At the r2SCAN with spin–orbit coupling level, C10H20Cl2N2O2Si2 (P21/c) shows a spin splitting ΔEVB of 0.00 meV, a spin-splitting parameter α of the valence band of 0.00 eV Å, a conduction-band spin splitting of 0.00 meV and a SOC-induced spin-splitting parameter α (conduction band) of 0.00 eV Å.
At the r2SCAN with spin–orbit coupling level, ordered RbAuTe0.5Se0.5 (Amm2) shows a spin splitting ΔEVB of 0.00 meV, a conduction-band spin splitting of 120 meV and a SOC-induced spin-splitting parameter α (conduction band) of 0.66 eV Å.
According to r2SCAN with spin–orbit coupling, Au2SiS3 (Cmc2_1) has a spin splitting ΔEVB of 0.00 meV, a spin-splitting parameter α of the valence band of 0.07 eV Å and a conduction-band spin splitting of 4 meV.
At the r2SCAN with spin–orbit coupling level, Rb2AgNbS4 (Fddd) shows a spin splitting ΔEVB of 0.00 meV, a spin-splitting parameter α of the valence band of 0.00 eV Å, a conduction-band spin splitting of 0.00 meV and a SOC-induced spin-splitting parameter α (conduction band) of 0.00 eV Å.
At the r2SCAN with spin–orbit coupling level, C21H14N2O (P2_1) shows a spin splitting ΔEVB of 0.00 meV and a conduction-band spin splitting of 0.00 meV.
At the r2SCAN with spin–orbit coupling level, BaZn(CN2)2 (Pbca) shows a spin splitting ΔEVB of 0.00 meV, a spin-splitting parameter α of the valence band of 0.00 eV Å, a conduction-band spin splitting of 0.00 meV and a SOC-induced spin-splitting parameter α (conduction band) of 0.00 eV Å.
At the r2SCAN with spin–orbit coupling level, KUTaS6 (P312) shows a spin splitting ΔEVB of 130 meV, a conduction-band spin splitting of 22 meV and a SOC-induced spin-splitting parameter α (conduction band) of 0.08 eV Å.
According to r2SCAN with spin–orbit coupling, RbAuI6 (P-1) has a spin splitting ΔEVB of 0.00 meV, a spin-splitting parameter α of the valence band of 0.00 eV Å, a conduction-band spin splitting of 0.00 meV and a SOC-induced spin-splitting parameter α (conduction band) of 0.00 eV Å.
According to r2SCAN with spin–orbit coupling, BaLaReN4 (P21/m) has a spin splitting ΔEVB of 0.00 meV, a spin-splitting parameter α of the valence band of 0.00 eV Å, a conduction-band spin splitting of 0.00 meV and a SOC-induced spin-splitting parameter α (conduction band) of 0.00 eV Å.
At the r2SCAN with spin–orbit coupling level, Sb6O5F8 (P1) shows a spin splitting ΔEVB of 0.00 meV, a conduction-band spin splitting of 43 meV and a SOC-induced spin-splitting parameter α (conduction band) of 0.20 eV Å.
According to r2SCAN with spin–orbit coupling, CrThO4(IO3)2 (P2_12_12_1) has a spin splitting ΔEVB of 1 meV and a conduction-band spin splitting of 0.00 meV.
According to r2SCAN with spin–orbit coupling, Li2ZnGeBr6 (P1) has a spin splitting ΔEVB of 26 meV and a conduction-band spin splitting of 31 meV.
According to r2SCAN with spin–orbit coupling, Cs2CuBrCl6 (I4/mmm) has a spin splitting ΔEVB of 0.00 meV, a spin-splitting parameter α of the valence band of 0.00 eV Å, a conduction-band spin splitting of 0.00 meV and a SOC-induced spin-splitting parameter α (conduction band) of 0.00 eV Å.
According to r2SCAN with spin–orbit coupling, RuSeS (Pmn2_1) has a spin splitting ΔEVB of 31 meV, a conduction-band spin splitting of 0.00 meV and a SOC-induced spin-splitting parameter α (conduction band) of 0.15 eV Å.
According to r2SCAN with spin–orbit coupling, Sr2NbN3 (C2/c) has a spin splitting ΔEVB of 0.00 meV, a spin-splitting parameter α of the valence band of 0.00 eV Å, a conduction-band spin splitting of 0.00 meV and a SOC-induced spin-splitting parameter α (conduction band) of 0.00 eV Å.
At the r2SCAN with spin–orbit coupling level, Zn3In2O6 (P21/m) shows a spin splitting ΔEVB of 0.00 meV, a spin-splitting parameter α of the valence band of 0.00 eV Å, a conduction-band spin splitting of 0.00 meV and a SOC-induced spin-splitting parameter α (conduction band) of 0.00 eV Å.
At the r2SCAN with spin–orbit coupling level, Sr2P4O12·6H2O (P-1) shows a spin splitting ΔEVB of 0.00 meV, a spin-splitting parameter α of the valence band of 0.00 eV Å, a conduction-band spin splitting of 0.00 meV and a SOC-induced spin-splitting parameter α (conduction band) of 0.00 eV Å.
According to r2SCAN with spin–orbit coupling, ordered Sr3Sb1.5As0.5 (P2_1/c) has a spin splitting ΔEVB of 0.00 meV, a spin-splitting parameter α of the valence band of 0.00 eV Å, a conduction-band spin splitting of 0.00 meV and a SOC-induced spin-splitting parameter α (conduction band) of 0.00 eV Å.
According to r2SCAN with spin–orbit coupling, Cs5Br4F (I4) has a spin splitting ΔEVB of 0.00 meV and a conduction-band spin splitting of 0.00 meV.
According to r2SCAN with spin–orbit coupling, Ca2PaScBi4 (P2/m) has a spin splitting ΔEVB of 0.00 meV, a spin-splitting parameter α of the valence band of 0.00 eV Å, a conduction-band spin splitting of 0.00 meV and a SOC-induced spin-splitting parameter α (conduction band) of 0.00 eV Å.
At the r2SCAN with spin–orbit coupling level, In3(PO4)2 (I-43d) shows a spin splitting ΔEVB of 0.00 meV, a conduction-band split-off energy of 0.011 eV and a conduction-band spin splitting of 0.00 meV.
At the r2SCAN with spin–orbit coupling level, Li3TaO4 (I4/mmm) shows a spin splitting ΔEVB of 0.00 meV, a spin-splitting parameter α of the valence band of 0.00 eV Å, a conduction-band spin splitting of 0.00 meV and a SOC-induced spin-splitting parameter α (conduction band) of 0.00 eV Å.
According to r2SCAN with spin–orbit coupling, C18H32CdN6O6S2 (P-1) has a spin splitting ΔEVB of 0.00 meV, a spin-splitting parameter α of the valence band of 0.00 eV Å, a conduction-band spin splitting of 0.00 meV and a SOC-induced spin-splitting parameter α (conduction band) of 0.00 eV Å.
According to r2SCAN with spin–orbit coupling, C24H26N4S2 (P-1) has a spin splitting ΔEVB of 0.00 meV, a spin-splitting parameter α of the valence band of 0.00 eV Å, a conduction-band spin splitting of 0.00 meV and a SOC-induced spin-splitting parameter α (conduction band) of 0.00 eV Å.
According to r2SCAN with spin–orbit coupling, HfB2O5 (P21/c) has a spin splitting ΔEVB of 0.00 meV, a spin-splitting parameter α of the valence band of 0.00 eV Å, a conduction-band spin splitting of 0.00 meV and a SOC-induced spin-splitting parameter α (conduction band) of 0.00 eV Å.
According to r2SCAN with spin–orbit coupling, Zn2InTaN4 (Pmn2_1) has a spin splitting ΔEVB of 0.00 meV and a conduction-band spin splitting of 0.00 meV.
At the r2SCAN with spin–orbit coupling level, CaSn2S3 (P-3m1) shows a spin splitting ΔEVB of 0.00 meV, a spin-splitting parameter α of the valence band of 0.00 eV Å, a conduction-band spin splitting of 0.00 meV and a SOC-induced spin-splitting parameter α (conduction band) of 0.00 eV Å.
According to r2SCAN with spin–orbit coupling, C4H11Br2N (Pnma) has a spin splitting ΔEVB of 0.00 meV, a spin-splitting parameter α of the valence band of 0.00 eV Å, a conduction-band spin splitting of 0.00 meV and a SOC-induced spin-splitting parameter α (conduction band) of 0.00 eV Å.
At the r2SCAN with spin–orbit coupling level, K2Ag2TiTe4 (C222) shows a spin splitting ΔEVB of 12 meV, a spin-splitting parameter α of the valence band of 0.22 eV Å, a conduction-band spin splitting of 0.00 meV and a SOC-induced spin-splitting parameter α (conduction band) of 0.10 eV Å.
According to r2SCAN with spin–orbit coupling, BiZn2O2(PO4) (Pnma) has a spin splitting ΔEVB of 0.00 meV, a spin-splitting parameter α of the valence band of 0.00 eV Å, a conduction-band spin splitting of 0.00 meV and a SOC-induced spin-splitting parameter α (conduction band) of 0.00 eV Å.
At the r2SCAN with spin–orbit coupling level, FrK2Au3Bi2 (R-3m) shows a spin splitting ΔEVB of 0.00 meV, a spin-splitting parameter α of the valence band of 0.00 eV Å, a conduction-band spin splitting of 0.00 meV and a SOC-induced spin-splitting parameter α (conduction band) of 0.00 eV Å.
At the r2SCAN with spin–orbit coupling level, CsAgB2Cl8 (P-3) shows a spin splitting ΔEVB of 0.00 meV, a spin-splitting parameter α of the valence band of 0.00 eV Å, a conduction-band spin splitting of 0.00 meV and a SOC-induced spin-splitting parameter α (conduction band) of 0.00 eV Å.